First-principles data

Within r²SCAN, a Ga atom (bonded to 4 O; 2.33 Å from the defect) at interstitial H (charge -1; as a hydroxyl; nearest metals Ga at 2.3 Å, Ga at 2.4 Å, Ga at 2.6 Å, Ga at 3.0 Å and In at 3.3 Å) in indium gallium oxide (amorphous, 1 In per 2 Ga) (remark: such values missed their lab check; a learned potential made the glass; metals trap two of the electrons, and in HSE06 such forms are almost never as stable as charge +1) is found to have a quadrupole coupling C_Q of ⁷¹Ga of -19.1 MHz and a field-gradient asymmetry η of 0.72.
Within r²SCAN, a Ga atom (with a share of the trapped electrons; neighbours O at 1.90, 1.90 and 1.91 Å; nearest metal In at 2.65 Å; 1.7 Å from the defect) at an O vacancy holding one H (charge -1; as H on metal; the missing O was bonded to 1 In and 2 Ga; nearest metals Ga at 1.7 Å, In at 1.8 Å, Ga at 2.2 Å, Ga at 3.2 Å and Ga at 3.3 Å) in indium gallium oxide (amorphous, 1 In per 5 Ga) (remark: such values missed their lab check; a learned potential made the glass; metals trap two of the electrons, and in HSE06 such forms are almost never as stable as charge +1; the sign means little, as η is near 1) is found to have a quadrupole coupling C_Q of ⁷¹Ga of -16.1 MHz and a field-gradient asymmetry η of 0.94.
A Ga atom (bonded to 5 O; 3.84 Å from the defect) at an O vacancy holding one H (charge +1; as H on metal; the missing O was bonded to 3 Ga; nearest metals Ga at 1.9 Å, Ga at 2.0 Å, Ga at 2.1 Å, Ga at 3.0 Å and Ga at 3.5 Å) in gallium zinc oxide (amorphous, 5 Ga per 1 Zn) was studied in r²SCAN (remark: such values missed their lab check; a learned potential made the glass), where its quadrupole coupling C_Q of ⁷¹Ga equals -20.3 MHz and its field-gradient asymmetry η equals 0.53.
A Ga atom (bonded to 5 O; to 6 O without the defect; 2.30 Å from the defect) at an O vacancy (charge 0; the missing O was bonded to 1 In, 2 Ga and 1 Zn; nearest metals Ga at 1.5 Å, Zn at 1.7 Å, Ga at 2.3 Å, In at 2.3 Å and Ga at 3.5 Å) in amorphous phase of In-Ga-Zn-O with 1:4:1 cation stoichiometry was studied in r²SCAN (remark: such values missed their lab check; a learned potential made the glass), where its quadrupole coupling C_Q of ⁷¹Ga equals 18.7 MHz and its field-gradient asymmetry η equals 0.31.
Within HSE06 on r2SCAN geometries, a Ga atom (bonded to 4 O; to 5 O without the defect; 2.28 Å from the defect) at an O vacancy (charge +2; the missing O was bonded to 3 Ga; nearest metals Ga at 2.3 Å, Ga at 2.3 Å, Ga at 2.5 Å, Ga at 3.1 Å and Ga at 3.1 Å) in amorphous Ga2O3 (remark: such values missed their lab check; a learned potential made the glass) is found to have a quadrupole coupling C_Q of ⁷¹Ga of -17.1 MHz.